Calculated properties

At the PBE0-D3(BJ)/SMD//B3LYP-D4 level, the aqueous cleavage of the Si-N bond of SiF-NH at a corner of the cage Si4(NH)6, whose other corners bear H (a cluster model of silicon nitride) by acid hydrolysis with H3O⁺ (3 further explicit waters, etchant at 1 mol/L, associative path) (remark: this method missed its lab check) shows a Gibbs free energy of the reactant complex relative to the separated reactants at 25 °C of -7.4 kJ mol⁻¹, a ΔG‡(TS1) vs. separated reactants (Si–O formation, 25 °C) of 12.9 kJ mol⁻¹, a ΔG(INT) vs. separated reactants (adduct, 25 °C) of -23.3 kJ mol⁻¹, a Gibbs free energy of TS2 (Si–N bond cleavage with 3 H transfers) relative to the separated reactants at 25 °C of -20.0 kJ mol⁻¹ and a free energy of the product complex with respect to the isolated reactants at 25 °C of -126.5 kJ mol⁻¹.
According to RPBE ΔSCF on r2SCAN+rVV10 geometries, an O atom (bonded to W, and to Al and Ru of the surface) of intact adsorbed WOCl4 on bare RuAl (110) substrate (coverage 1.00 per nm²) (remark: its lab check passed, but had no case like this; at best metastable, as a reacted form is lower) has an O 1s binding energy (referenced to the Fermi level, calibrated to one measured line) of 530.81 eV.
According to LC-ωPBE-D3(BJ)/SMD//B3LYP-D4 with no outer waters and a literature proton hydration energy, the dissociation of aqueous [Pd(C₆H₅N₃)(H₂O)₃]²⁺ into [Pd(C₆H₄N₃)(H₂O)₃]⁺ and H⁺ (ligand, in any protonation state: benzotriazole) (remark: the same calculation in ωB97M-V/SMD missed its lab check; the method's mean absolute error on like measurements is 4.1 log units) has a dissociation constant (pKa, 25 °C) of 2.5.
At the rev-vdW-DF2 level, MeNH2 adsorbed on bare Cu(111) (coverage 1.14 per nm², intact) (remark: the same calculation in r2SCAN+rVV10 missed its lab check) shows an E_slab+ads − E_slab − E_ads,free of -0.83 eV.
According to r2SCAN+rVV10//rev-vdW-DF2, the reaction CH2CC* → CHCC* + H* on Ir(211) (remark: not checked against measurements) has a ΔE of reaction with adsorbates at infinite separation of 0.26 eV.
According to scalar-relativistic ωB97M-V, a neutral O atom interacting with a neutral Ag atom in vacuum (lowest electronic state found, relative to the separate atoms) (remark: not checked against measurements) has an E_int at R = 1.8 Å of -1.743 eV.
According to r2SCAN on r2SCAN+rVV10 geometries, a C atom (bonded to 3 H and Si; one of 3 alike) of intact adsorbed SiMe3(NMe2) on bare monoclinic ZrO2(-111) (coverage 0.75 per nm²) has a Bader atomic charge q(C) in the electronic ground state of -0.67 e, a final-state Bader charge of C, including the core-hole charge of -1.38 e, a core-hole-induced increase in the adsorbate's Bader electron count (overestimates CT) of 0.09 and an initial-state ΔBE(C 1s) range across like atoms (max − min) of 0.45 eV.
According to ωB97M-V/C-PCM//B3LYP-D4, the aqueous-phase cleavage of the SiHF-Si backbond by HF on an edge of the H-capped Si10 cage model of Si(100) (3 further explicit waters, etchant at 1 mol/L, associative path) (remark: this method missed its lab check; in ωB97M-V/SMD it lies below a neighboring minimum, so is no barrier from that side) has a ΔG‡(TS1) vs. separated reactants (Si–F formation + H transfer, 25 °C) of 36.5 kJ mol⁻¹ and a ΔG‡ for H transfer via TS3 measured from the separated reactants at 25 °C of 66.7 kJ mol⁻¹.
According to ωB97M-V/SMD//B3LYP-D4, the second transition state in the aqueous cleavage of the B-O bond of B(OH)2-OSi(OH)3 (a cluster model of borosilicate glass) by HF with HCl (3 further explicit waters, etchant at 1 mol/L, its parts already together, associative path; at this point: H transfer) has a Wiberg bond order (WBO) of the boron–oxygen bond to the leaving group of 0.61, an IAO atomic charge at the B centre of 0.97 e and a leaving O atom charge (IAO) of -0.81 e.
At the binary-encounter-Bethe (BEB) theory on Hartree-Fock orbitals with an ωB97M-V threshold level, gaseous GeHI3 (name: triiodogermane) (remark: not checked against measurements) shows a total electron ionization (EI) cross-section maximum of 18.8 Å² and an electron energy at which the ionization cross section peaks of 54 eV.
At the DD-RSH-CAM level, a palladium interstitial in bixbyite indium oxide (Ia3̄, No. 206) (remark: a lower state may be missing; less sure for a partly filled d or f shell; a charge may not be stable; the host's gap may be too wide; this method missed its lab check) shows an ε(+4/+3) − Ev of 1.19 eV, an Ec − ε(+4/+3) of 2.48 eV, an ε(+3/+2) − Ev of 1.33 eV and an Ec − ε(+3/+2) of 2.34 eV.
At the PBE0-D3(BJ)//ωB97X-D3(BJ) level, the gas-phase dissociative ionization e⁻ + ZrMe3 → ZrMe2⁺ + CH3 + 2 e⁻ (remark: not checked against measurements) shows a 0 K thermochemical threshold energy of 9.29 eV.
At the hybrid DFT (HSE06) level, an arsenic atom occupying an oxygen lattice site in monoclinic hafnium oxide (charge +2, spin 1/2, on the O site with 3 Hf at a mean 2.08 Å, about C1 symmetry, nucleus: Hf with 6 O at 2.02 to 2.29 Å and 1 As at 2.83 Å, 2.83 Å from the atom with the most spin) (remark: this charge is never the stable one; the isotropic part lacks core polarization) shows a smallest-magnitude principal value of the ¹⁷⁷Hf hyperfine tensor of 52.4 MHz, a hafnium-177 hyperfine interaction tensor eigenvalue with the middle absolute value of 53.9 MHz and a principal component of A(¹⁷⁷Hf) with the largest absolute value of 81.6 MHz.
According to transition-state theory on rev-vdW-DF2//r2SCAN+rVV10, the reaction HfCp(OMe)3 → C8H13HfO3* + H* (by C-H scission; HfCp(OMe)3 = (cyclopentadienyl)trimethoxohafnium) on bare Ru(0001) (1.01 nm² cell, gas at 10 Pa) (remark: this method missed its lab check on sticking probabilities; assumes that the H is carried off; crowded by its periodic images) has a log10(net TOF / s⁻¹) at 150 °C, without competing reactions of 4.1, a log10(net TOF / s⁻¹) at 250 °C, without competing reactions of 4.1, a log10(net TOF / s⁻¹) at 350 °C, without competing reactions of 4.1 and a log10(net TOF / s⁻¹) at 450 °C, without competing reactions of 4.0.
At the HSE06-D3(BJ)//r2SCAN+rVV10 level, the reaction AlMe3 → AlMe2* + Me* (AlMe3 = trimethylaluminium) at a full inhibitor layer of (dimethylamino)trimethylsilane (bound by SiMe3(NMe2) + H* → SiC3H9* + C2H7N; 2.7 per nm²), less one molecule per cell, on non-crystalline Al₂O₃ with 7.2 surface OH groups per square nanometer (1.11 nm² cell) (remark: not checked against measurements; from a constrained structure, not a true saddle; one patch of a glass that a learned potential made; the slab has a lower form) shows a transition-state energy relative to the separated reactants of 0.19 eV, a surface reaction barrier starting from the adsorbed state of 2.02 eV and an inhibitor-induced shift in transition-state energy (inhibited minus uninhibited surface, each at its best site) of 1.51 eV.
At the HSE06 on r2SCAN+rVV10 geometries level, a substrate-free Hf₀.₅Zr₀.₅O₂ film 6 cation layers thick, cut parallel to the (110) plane of the tetragonal P42/nmc crystal (indexed on a 3.6 × 3.6 × 5.2 Å cell, Hf and Zr in alternate planes, with 2 NH3 taken up on each face per 26 Å² cell) (remark: this method missed its lab check; it may have no barrier to the lower form; sensitive to the arrangement of H; only metastable; the k-mesh can miss a band edge) shows a bulk-referenced ionization potential (average of the two surfaces) of 6.23 eV.
According to LAK on r2SCAN geometries, SnO2 (P42/mnm) with H on 3.12% of the O sites (1.7×10²¹ cm⁻³) (periodic array of neutral dopants, at the undoped r2SCAN lattice, no spin-orbit coupling) (remark: not checked against measurements) has a band-unfolding weight on the Fermi surface of 67 %, a site-projected band weight on H (Fermi surface) of 0.8 % and a projected weight of the undoped band on the atom to be replaced, at the Fermi surface of 1.4 %.
At the dielectric-dependent range-separated hybrid r2SCAN level, P adatom on free-standing monolayer 2H-MoTe₂ (remark: such values missed their lab check) shows an acceptor ionization energy (0/-1) of 1.46 eV, an Ec − ε(0/-1) of 0.44 eV and an ε(0/-1) vs. vacuum of -3.94 eV.
According to ωB97M-V//ωB97X-D3(BJ), the fragmentation of gaseous PbBr₂⁺ to PbBr⁺ and a neutral Br atom (remark: not checked against measurements) has a dissociation energy D_0 of 0.78 eV.
At the DFT (PBEsol) level, the polar Pca2₁ phase of ZrO₂ doped with N on 3.12% of anion sites and compensated by vacancies on 1.56% of O sites ((111) film at 0% biaxial strain, Zr32O61N2 cell, single domain, axis 1 the long one and 3 along the polarization as counted from fluorite) (remark: not checked against measurements) shows a d33,f along the film normal of -1.63 pm/V.
According to DFT (PBEsol), (Li, Zr)-codoped w-GaN with Li on 4.17% and Zr on 8.33% of cation sites (stress-free, one quasi-random Ga42Zr4Li2N48 cell, uniform polarization reversal through the layered hexagonal structure) (remark: the same calculation in r2SCAN+rVV10 missed its lab check; real films switch at far lower fields) has an intrinsic coercive field from the maximum slope of the switching path, forward of 30.1 MV/cm and an intrinsic Ec from the steepest slope of the path (backward) of 28.9 MV/cm.
According to ωB97M-V//ωB97X-D3(BJ), the reaction Ge(SH)₄⁺(g) → Ge(SH)₃(g) + SH⁺(g) (remark: not checked against measurements) has a dissociation energy D_0 of 4.42 eV.
At the LAK on r2SCAN geometries level, an In atom (bonded to 6 O; 2.89 Å from the defect) at interstitial H (charge -1; as a hydroxyl; nearest metals In at 2.8 Å, In at 2.8 Å, In at 2.9 Å, In at 3.0 Å and In at 3.1 Å) in amorphous In-Ga-Zn-O (In:Ga:Zn = 2:1:1) (remark: such values missed their lab check, which had only other elements; a learned potential made the glass; it may ionize in a larger cell; metals trap two of the electrons, and in HSE06 such forms are almost never as stable as charge +1; includes a lasting rearrangement of the glass) shows a ¹¹⁵In quadrupole coupling C_Q (eQV_zz/h) of 89 MHz.
According to HSE06 on r2SCAN geometries, an O atom (bonded to 3 In and 1 Zn; 3.28 Å from the defect) at an O vacancy holding one H (charge +1; as H on metal; the missing O was bonded to 3 In; nearest metals In at 2.0 Å, In at 2.1 Å, In at 2.2 Å, In at 3.2 Å and Ga at 3.6 Å) in amorphous In-Ga-Zn-O (In:Ga:Zn = 3:1:1) (remark: such values missed their lab check; a learned potential made the glass) has a C_Q(¹⁷O) of 3.69 MHz.
According to a mean-field microkinetic model on r2SCAN+rVV10//rev-vdW-DF2 (worse than guessing on published processes), thermal ALD of Mo on Mo(321) from MoF6, then H2O (doses: 10 Pa for 2 s then 100 Pa for 10 s, with 5 s purges) (remark: this model missed its lab check; every site acts as a step edge in the model; saturation is unsure, as dense layers rebuild the surface; no growth of Mo, with solid MoO2 favoured; that may be false, as this functional puts deposition too far uphill) has a net Mo GPC at 300 °C of 0.00 atoms/nm² and a net Mo GPC at 400 °C of 0.00 atoms/nm².
At the hybrid DFT (HSE06) level, an O vacancy near the interface of amorphous Al2O3 on amorphous In3GaZn2O8 (4.2 Å into the amorphous Al2O3 from interface 2, at a site bonded to 3 Al) (remark: one site in one model; this method missed its lab check) shows an isotropic Al-27 hyperfine coupling constant of the atom with the largest spin density, charge state +1 of 927.6 MHz.
According to LAK on r2SCAN geometries, an O atom (bonded to 4 In at 2.09 to 2.26 Å) in amorphous In-Ga-Zn-O (In:Ga:Zn = 10:1:1) (defect-free, quenched sample 2) (remark: such values missed their lab check; a learned potential made the glass) has a C_Q(¹⁷O) of 1.05 MHz.
At the B2GP-PLYP-D3(BJ)//ωB97X-D3(BJ) level, electron-impact ion-pair formation from gas-phase SnOI₂ giving rearranged SnOI⁺ and I⁻ (remark: not checked against measurements) shows a 0 K thermochemical threshold energy of 6.57 eV.
At the LAK on r2SCAN geometries level, a Zn atom (neighbours O at 1.91, 1.93 and 1.94 Å; nearest metal Ga at 2.79 Å; 1.96 Å from the defect) at an O vacancy (charge +1; the missing O was bonded to 1 In, 2 Ga and 1 Zn; nearest metals Ga at 1.9 Å, Zn at 2.0 Å, In at 2.3 Å, Ga at 2.5 Å and Ga at 3.1 Å) in amorphous In-Ga-Zn oxide (In:Ga:Zn = 1:2:1) (remark: not checked against measurements; a learned potential made the glass; the isotropic part lacks core polarization; this form is never the stable one in HSE06) shows an isotropic part of the ⁶⁷Zn hyperfine interaction of 66.2 MHz, a ⁶⁷Zn hyperfine principal value (smallest in magnitude) of 56.7 MHz, an intermediate-magnitude ⁶⁷Zn A-tensor principal component of 57.5 MHz and a largest-magnitude ⁶⁷Zn A-tensor principal component of 84.4 MHz.
At the DFT (r2SCAN) level, an ordered alloy with Ge on 1 of 8 Ga sites in GaAs (F-43m) (neutral Ga7GeAs8 cell of symmetry F-43m, in tension along [111], other stresses relaxed) shows a deformation energy ΔE at 15% strain in tension of 138.9 meV atom⁻¹, a deformation energy ΔE at 16.7% strain in tension of 165.4 meV atom⁻¹, a deformation energy ΔE at 17.5% strain in tension of 179.1 meV atom⁻¹, a deformation energy ΔE at 18.8% strain in tension of 199.0 meV atom⁻¹ and a deformation energy ΔE at 20% strain in tension of 218.2 meV atom⁻¹.
According to CCSD(T)//ωB97X-D3(BJ), the OH⁺ + ReO₃ + 2e⁻ fragmentation channel of gas-phase ReO₃(OH) under electron impact (remark: not checked against measurements; some of this molecule's thresholds have a large triples correction) has a 0 K thermochemical threshold energy of 17.47 eV.
According to r2SCAN+rVV10, Ruddlesden-Popper Sr3Hf2O7 ((001) film at +2% biaxial strain, space group Cmc21, the ideal Ruddlesden-Popper cell's axes a ≤ b) (remark: not checked against measurements) has an a-axis length of 4.160 Å, a b-axis lattice constant of 4.160 Å, a unit cell parameter c of 20.491 Å, a cell volume divided by the number of formula units of 177.32 Å³ and an average bond angle at the anions bridging octahedra of 161.8 deg.